Simulation summary

With r2SCAN, we obtain for Mo-site Ti at the symmetric tilt grain boundary with (114) boundary plane and [1$\bar{1}$0] tilt axis in C11b MoSi$_{2}$ (substituting on the most compressed Mo site, one solute atom per 0.81 nm²) (remark: not checked against measurements) a segregation energy relative to a substitutional site in bulk MoSi$_{2}$ (negative = favorable segregation) of -0.12 eV. With r2SCAN, we obtain for Mn substituting for Si at the tetragonal MoSi$_{2}$(110)/Ta-terminated WC-type TaN(0001) coincidence interface (substituting on the most compressed Si site, one solute atom per 0.71 nm², matched at 4:9 surface cells, rotated by 0.1°, TaN strained by 2.8% and 2.5%) (remark: not checked against measurements; an idealized interface, with no sites tried inside the TaN) a segregation energy relative to a substitutional site in bulk MoSi$_{2}$ (negative = favorable segregation) of -0.19 eV. Calculations on Mn substituting for Mo at the coincidence interface of tetragonal MoSi$_{2}$(110) with β-Si$_{3}$N$_{4}$(0001) (substituting for Mo 1.1 Å from the interface plane, one solute atom per 0.53 nm², matched at 3:1 surface cells, rotated by 29.9°, Si3N4 strained by 3.1% and 2.8%) with r2SCAN (remark: not checked against measurements; an idealized interface, with no sites tried inside the Si3N4) yield a segregation energy relative to a substitutional site in bulk MoSi$_{2}$ (negative = favorable segregation) of -1.11 eV. Calculations on Ti substituting for Mo at the coincidence interface of tetragonal MoSi2(110) with Si-terminated 3C-SiC(111) (substituting on the most compressed Mo site, one solute atom per 0.71 nm², matched at 4:9 surface cells, rotated by 0.1°, SiC strained by -2% and -2.3%) with r2SCAN (remark: not checked against measurements; an idealized interface, with no sites tried inside the SiC) yield a segregation energy relative to a substitutional site in bulk MoSi$_{2}$ (negative = favorable segregation) of 0.18 eV. Calculations on Ta in place of Si at the MoSi$_{2}$(110) (tetragonal) / TiN(111) (Ti-terminated) coincidence interface (one solute atom per 0.71 nm², matched at 4:9 surface cells, rotated by 0.1°, TiN strained by 0.9% and 0.6%) with PBEsol (remark: not checked against measurements; an idealized interface, with no sites tried inside the TiN) yield an energy change on moving the solute from a substitutional site in bulk MoSi$_{2}$ to the most stable segregation site of -1.17 eV. Calculations on Cl on the Si site at the tetragonal MoSi$_{2}$(110)/O-terminated α-quartz SiO$_{2}$(0001) coincidence interface (substituting on the most open Si site, one solute atom per 1.59 nm², matched at 9:7 surface cells, rotated by 19°, SiO2 strained by 4.4% and 4%) with r2SCAN (remark: not checked against measurements; an idealized interface, with no sites tried inside the SiO2; the partner has distorted; the solute relaxes over 1 Å off that site) yield a segregation energy relative to a substitutional site in bulk MoSi$_{2}$ (negative = favorable segregation) of -3.83 eV. Calculations on substitutional Al on an Mo site at the coincidence interface between tetragonal MoSi$_{2}$(110) and Ti(0001) (substituting on the most open Mo site, one solute atom per 0.71 nm², matched at 4:9 surface cells, rotated by 0.1°, Ti strained by 2.8% and 2.5%) with r2SCAN (remark: not checked against measurements; an idealized interface, with no sites tried inside the Ti) yield a segregation energy relative to a substitutional site in bulk MoSi$_{2}$ (negative = favorable segregation) of -2.53 eV.